Calculated properties

At the PET-MAD-S 1.6 (machine-learned potential) level, ζ-Fe2N-type ditungsten carbide (+0.8% uniaxial strain along [001]) shows a ΔE vs. the undeformed cell of 0.585 meV per atom and an axial stress under uniaxial loading (tensile positive) of 1.919 GPa.